Computed values

Crystal	Space group	System	Theory	Remark	Spin polarization near the Fermi level [%]	Largest atomic spin magnetic moment [μ_B]
Mn2CoSn	F-43m	-2% biaxial strain in the (111) plane	HSE06	doubtful: the run may have ended in a false, metastable or unconverged electronic or spin state	12.72	4.000